First-principles data

## intermetallic HfNb2Be9 in R-3m, #166
r²SCAN results
ε1 at 633 nm: -1.5
Im(ε) at 633 nm: 19

## lanthanum ruthenium gallium boride La2Ru2Ga2B in C2/m, #12
r²SCAN results
ε1 at 633 nm: 4.2
Im(ε) at 633 nm: 17

## scandium tin carbide Sc6Sn2C in Fm-3m, #225
r²SCAN results
ε1 at 633 nm: 8.2
Im(ε) at 633 nm: 12

## TiTaMo6 in P4/mmm
r²SCAN results
ε1 at 633 nm: -2.5
Im(ε) at 633 nm: 27

## scandium gold silicide ScAu4Si2 in Cmmm, #65
r²SCAN results
ε1 at 633 nm: -3.8
Im(ε) at 633 nm: 18

## intermetallic YMgPd in P-62m, #189
r²SCAN results
ε1 at 633 nm: -8.0
Im(ε) at 633 nm: 14

## Mg5Au2Ga5 in C2/m
r²SCAN results
ε1 at 633 nm: -13
Im(ε) at 633 nm: 25

## Au4Al2Sn in R-3m
r²SCAN results
ε1 at 633 nm: -27
Im(ε) at 633 nm: 27

## La3Sb2Se in Immm, #71
r2SCAN+rVV10 results
ε1 at 633 nm: 9.2
Im(ε) at 633 nm: 7.0

## La3Mg in I4/mmm
r²SCAN results
ε1 at 633 nm: -17
Im(ε) at 633 nm: 22

## yttrium nickel zinc silicide Y2NiZnSi2 in Pmm2, #25
r²SCAN results
ε1 at 633 nm: -6.3
Im(ε) at 633 nm: 9.9

## potassium platinum germanide KPt4Ge4 in I422, #97
r²SCAN results
ε1 at 633 nm: 18
Im(ε) at 633 nm: 15